a-InGaZnO4 model prepared by cooling at 270 K/ps, O atom (bonded to 1 In and 2 Zn; 2.59 Å from the defect) at interstitial H (charge -1; as H on metal; nearest metals In at 1.8 Å, Zn at 2.1 Å, In at 2.8 Å, Ga at 3.1 Å and Zn at 3.3 Å) / DFT-r2SCAN (remark: such values missed their lab check; a learned potential made the glass; usually not the lowest form at this charge; includes a lasting rearrangement of the glass) / ¹⁷O C_Q 5.07 MHz / EFG asymmetry parameter η 0.64